Simulation summary

intermetallic MgPtPd2 (space group P4/mmm) by optPBE-vdW (remark: without LO-TO splitting) -> highest Γ-point phonon frequency 248 1/cm
BaCaAuAs (barium calcium gold arsenide) (space group F-43m) by r2SCAN (remark: without LO-TO splitting) -> highest Γ-point phonon frequency 134 1/cm
Al2As3B (space group P3m1), uniaxially strained by -1% along [0001] by PBEsol (remark: without LO-TO splitting) -> highest Γ-point phonon frequency 636 1/cm
intermetallic NbTiFe (space group Imma) by r2SCAN (remark: doubtful; without LO-TO splitting) -> highest Γ-point phonon frequency 390 1/cm
intermetallic MgRhCu2 (space group P4/mmm) by PBEsol (remark: without LO-TO splitting) -> highest Γ-point phonon frequency 331 1/cm
MgCd2ZnTe4 (space group R3m) by MACE-MPA-0 (machine-learned potential) (remark: without LO-TO splitting) -> highest Γ-point phonon frequency 252 1/cm
Sn2ZrSe6 (tin zirconium selenide) (space group R-3) by rVV10 (remark: without LO-TO splitting) -> highest Γ-point phonon frequency 218 1/cm
ZrAuCl6 (zirconium gold chloride) (space group P-1), (010) biaxial strain, ε = -1% by r2SCAN+D3(BJ) (remark: without LO-TO splitting) -> highest Γ-point phonon frequency 347 1/cm
AlGeSbSe (space group P3m1) by rev-vdW-DF2 (remark: without LO-TO splitting) -> highest Γ-point phonon frequency 380 1/cm
Zr3GaC (zirconium gallium carbide) (space group Pm-3m) by PBEsol (remark: without LO-TO splitting) -> highest Γ-point phonon frequency 618 1/cm
MgBiO3 (magnesium bismuth oxide) (space group R-3), (10-10) plane strained biaxially by +2%, remaining dimensions unchanged by r2SCAN (remark: without LO-TO splitting) -> highest Γ-point phonon frequency 541 1/cm
C7Mo2Si2Ti3 (space group R3m), (0001) plane strained biaxially by -2.25%, remaining dimensions unchanged by PBEsol (remark: without LO-TO splitting) -> highest Γ-point phonon frequency 840 1/cm
LaCuSi3 (space group I4mm) by PBEsol (remark: without LO-TO splitting) -> highest Γ-point phonon frequency 355 1/cm
BaCaAg2AsP (space group C2/m) by r2SCAN (remark: without LO-TO splitting) -> highest Γ-point phonon frequency 266 1/cm
Mg2CdZnO4 (magnesium cadmium zinc oxide) (space group R-3m) by PET-OMat-S (machine-learned potential) (remark: without LO-TO splitting) -> highest Γ-point phonon frequency 596 1/cm
K2Cd2OSe2 (space group C2/m), +1.5% biaxial strain in the (010) plane by SevenNet-0 (machine-learned potential) (remark: without LO-TO splitting) -> highest Γ-point phonon frequency 468 1/cm